First-principles data

Compound & Space group & Method & Ratio of absorption cross-section to particle volume for a small sphere suspended in water at wavelengths of 400 to 700 nm [μm²/μm³] & Ratio of absorption cross-section to particle volume for a small sphere suspended in water at wavelengths of 700 to 1350 nm [μm²/μm³] \\
\hline
TiNbMoGa & No. 99 & r2SCAN & 9.1 & 3.1 \\
Pd$_4$Au$_3$ & No. 12 & r2SCAN & 19 & 4.6 \\
MgZr2Ga9 & P4/mmm & r2SCAN & 9.5 & 3.2 \\
SrPdGa & No. 194 & r2SCAN & 35 & 9.9 \\